Computed values

clean Si(001)-2×1, calculated in a cell of four dimers, reaction SiH2Cl2(g) → SiHCl2* + H* (dissociative adsorption) at the two atoms of one dimer (bare Si and bare Si), 1.18 nm² cell by r2SCAN+rVV10 → d(Si–Si) at the TS (bond formed) 3.06 Å, TS distance between the H and Si atoms that become bonded 1.70 Å, TS bond length of the Si–H bond that is cleaved 1.61 Å, lower limit of the transition-state imaginary frequency 167 cm⁻¹